low-density non-crystalline InGaZnO4 (mass density 4.75 g/cm³), O atom (bonded to 1 In and 2 Zn; to 2 In and 2 Zn without the defect; 3.61 Å from the defect) at an O vacancy holding two H (charge 0; as two H on metals; the missing O was bonded to 2 In and 1 Ga; nearest metals Ga at 1.7 Å, In at 2.0 Å, In at 2.4 Å, Ga at 3.3 Å and Zn at 3.8 Å) by r²SCAN (remark: not checked against measurements; a learned potential made the glass; with the core hole its sign may differ) → O 1s binding energy shift without final-state effects, relative to the O average in the defect-free film -0.34 eV, initial-state contribution to the O 1s binding energy shift, referenced to the same atom with no defect present -0.23 eV